DFT results

ordered Hf0.5Zr0.5O2 (space group #4), Mg-for-Hf substitution (MgHf), chemically ordered alloy by HSE06 => distance from the Mg atom to its nearest neighbour, O (charge +2) 1.99 Å, displacement of the Mg atom from the lattice site (charge +2) 0.38 Å, distance from the Mg atom to its nearest neighbour, O (charge 0) 1.97 Å, displacement of the Mg atom from the lattice site (charge 0) 0.30 Å, distance from the Mg atom to its nearest neighbour, O (charge -2) 2.06 Å, displacement of the Mg atom from the lattice site (charge -2) 0.11 Å
tetragonal BaTiO3 (space group #99), Mg-for-Ti substitution (MgTi) by r²SCAN (remark: the perfect host is probably unstable at 0 K) => distance from the Mg atom to its nearest neighbour, O (charge 0) 1.95 Å, displacement of the Mg atom from the lattice site (charge 0) 0.42 Å, distance from the Mg atom to its nearest neighbour, O (charge -1) 2.07 Å, displacement of the Mg atom from the lattice site (charge -1) 0.16 Å, distance from the Mg atom to its nearest neighbour, O (charge -2) 2.07 Å, displacement of the Mg atom from the lattice site (charge -2) 0.09 Å
wurtzite BeO (space group #186), Mg-for-Be substitution (MgBe) by r²SCAN => distance from the Mg atom to its nearest neighbour, O (charge -2) 1.85 Å, displacement of the Mg atom from the lattice site (charge -2) 0.19 Å
HfO2 (space group P42/nmc), Mg on Hf's site by DD-RSH-CAM => distance from the Mg atom to its nearest neighbour, O (charge +2) 2.00 Å, displacement of the Mg atom from the lattice site (charge +2) 0.35 Å, distance from the Mg atom to its nearest neighbour, O (charge 0) 1.97 Å, displacement of the Mg atom from the lattice site (charge 0) 0.32 Å, distance from the Mg atom to its nearest neighbour, O (charge -2) 2.06 Å, displacement of the Mg atom from the lattice site (charge -2) 0.01 Å
corundum-type Ga2O3, Mg-for-Ga substitution (MgGa) by DD-RSH-CAM => distance from the Mg atom to its nearest neighbour, O (charge +1) 1.92 Å, displacement of the Mg atom from the lattice site (charge +1) 0.23 Å, distance from the Mg atom to its nearest neighbour, O (charge 0) 1.99 Å, displacement of the Mg atom from the lattice site (charge 0) 0.12 Å, distance from the Mg atom to its nearest neighbour, O (charge -1) 2.00 Å, displacement of the Mg atom from the lattice site (charge -1) 0.02 Å
Dy2O3 (space group #206), Mg-for-Dy substitution (MgDy), site 8a, first coordination shell 6 × O, average site–O distance 2.28 Å by r²SCAN => distance from the Mg atom to its nearest neighbour, O (charge +1) 2.03 Å, displacement of the Mg atom from the lattice site (charge +1) 0.34 Å, distance from the Mg atom to its nearest neighbour, O (charge 0) 2.13 Å, displacement of the Mg atom from the lattice site (charge 0) 0.14 Å
cubic Sc2O3 (space group Ia-3), interstitial Mg by DD-RSH-CAM => distance from the Mg atom to its nearest neighbour, O (charge +2) 2.05 Å, distance from the Mg atom to its nearest neighbour, O (charge +1) 2.04 Å, distance from the Mg atom to its nearest neighbour, O (charge 0) 2.03 Å
ZrSiO4 (space group #141), Mg-for-Zr substitution (MgZr) by r²SCAN => distance from the Mg atom to its nearest neighbour, O (charge 0) 2.01 Å, displacement of the Mg atom from the lattice site (charge 0) 0.31 Å, distance from the Mg atom to its nearest neighbour, O (charge -1) 2.01 Å, displacement of the Mg atom from the lattice site (charge -1) 0.15 Å
Si2ON2 (space group #36), interstitial Mg atom (Mg_i) by r²SCAN (remark: this charge state isn't settled) => distance from the Mg atom to its nearest neighbour, O (charge -2) 1.93 Å
rutile SnO2, interstitial Mg atom (Mg_i) by DD-RSH-CAM => distance from the Mg atom to its nearest neighbour, O (charge +2) 1.87 Å